## MnBiS2Cl in C2/m, +2% biaxial strain in the (001) plane
GGA-PBEsol results
maximum first-shell bond length around bismuth: 2.962 Å
strain perpendicular to the (001) plane: -1.503 %